Computed values

formula & space group & method & remark & energy of mixing from NiCu4 and NiAg4 in the I4/m structure [meV/atom] \\
\hline
NiCuAg3 & Cm & SCAN & doubtful: it includes the strain energy of another functional's geometry & 59.25 \\